## RhSnS in Pbca
DFT-r2SCAN results
magnetic moment: 0.00 μB/atom

## RbHgAs in P6₃/mmc
r2SCAN+rVV10 results
magnetic moment: 0.00 μB/atom

## MnZrO₃ in R3c
DFT-HSE06 results
magnetic moment: 0.00 μB/atom

## CdAl2Br8 in Pc
r2SCAN+rVV10 results
magnetic moment: 0.00 μB/atom

## Ba2GeTe4 in P21/m
r2SCAN+rVV10 results
magnetic moment: 0.00 μB/atom

## PbSc3Te2 in Immm
r2SCAN+rVV10 results
magnetic moment: 0.00 μB/atom

## Sc2Pd in Fd-3m
r2SCAN+rVV10 results
magnetic moment: 0.00 μB/atom

## La3Ni4Al7 in C2/m
r2SCAN+rVV10 results
magnetic moment: 0.00 μB/atom

## Li4Mn3Cl10 in C2/m
r2SCAN+U+rVV10 results
remark: the magnetic order is undecided
magnetic moment: 0.29 μB/atom

## La7Ti8MoSb8O48 in P312
r2SCANh results
remark: the magnetic order is undecided
magnetic moment: 0.04 μB/atom

## AgZn2InPo4 in I-42m
DFT-r2SCAN results
magnetic moment: 0.00 μB/atom

## CuHg₂BSe₄ in I4̄
HSEsol results
magnetic moment: 0.00 μB/atom

## Pd2AgAl in I4/mmm
DFT-r2SCAN results
magnetic moment: 0.00 μB/atom

## Sc5Te3 in Pnma
DFT-r2SCAN results
magnetic moment: 0.00 μB/atom

## Bi₇Al₁₆AsSe₃₂ in I4
HSEsol results
magnetic moment: 0.00 μB/atom

## ScGeTe₄ in Cmc2₁
r2SCAN+D4 results
magnetic moment: 0.00 μB/atom

## TiCrC₂ in P6₃/mmc
DFT-PBEsol results
magnetic moment: 0.00 μB/atom

## MnZr(BO₃)₂ in R3̄
r2SCAN+U results
magnetic moment: 0.00 μB/atom

## InGa₂Te₃ in C2/m
r2SCAN+rVV10 results
magnetic moment: 0.00 μB/atom

## Al₁₆Sb₁₅AsO₄₈ in R3
optB86b-vdW results
magnetic moment: 0.00 μB/atom

## Y₃AlO in Pm3̄m
r2SCAN+rVV10 results
magnetic moment: 0.00 μB/atom

## HgPt2S3 in P-3m1
DFT-r2SCAN results
magnetic moment: 0.00 μB/atom

## LaRhPt2 in R-3m
DFT-r2SCAN results
magnetic moment: 0.00 μB/atom

## Pt₅Al₃ in Pbam
DFT-r2SCAN results
magnetic moment: 0.00 μB/atom